DFT results

Ni2Al3 intermetallic (#164), vacancy-mediated migration of Co, Al sublattice, paired with V_Al, rich limits at the elemental references or the onset of spontaneous vacancy formation, other compounds not considered; optB86b-vdW on r2SCAN geometries (remark: the same calculation in r2SCAN missed its lab check; an upper bound; diffusion in real samples may be far faster); activation energy of diffusion with equilibrium vacancies (Ni-rich) 2.59 eV; activation energy of diffusion with equilibrium vacancies (Al-rich) 3.62 eV
tungsten carbide WC (#187), vacancy-mediated migration of Zn, W sublattice, paired with V_W, rich limits at the elemental references or the onset of spontaneous vacancy formation, other compounds not considered; r2SCAN (remark: this method missed its lab check; diffusion in real samples may be far faster); activation energy of diffusion with equilibrium vacancies (W-rich) 9.00 eV; activation energy of diffusion with equilibrium vacancies (C-rich) 8.53 eV
molybdenum nitride MoN (#62), vacancy-mediated migration of Cr, replacing molybdenum, paired with a molybdenum vacancy, axes b < c < a, rich limits from the pure elements or spontaneous vacancy formation, competing compounds not considered; PBEsol on r2SCAN geometries (remark: the same calculation in r2SCAN missed its lab check; the perfect host can distort, which makes this less sure; diffusion in real samples may be far faster); activation energy of diffusion with equilibrium vacancies (Mo-rich) 3.66 eV; activation energy of diffusion with equilibrium vacancies (N-rich) 2.59 eV
molybdenum carbide MoC (#187), vacancy-mediated migration of Au, C sublattice, paired with V_C, rich limits at the elemental references or the onset of spontaneous vacancy formation, other compounds not considered; r2SCAN (remark: this method missed its lab check; an upper bound; diffusion in real samples may be far faster); activation energy of diffusion with equilibrium vacancies (Mo-rich) 4.06 eV; activation energy of diffusion with equilibrium vacancies (C-rich) 4.49 eV